First-principles data

compound; symmetry; functional; modulus of rigidity (Hill average) [GPa]; Hill Young's modulus E_H [GPa]
NiFe2Co3; Pmm2; MEAM (force field); 68.44; 184.4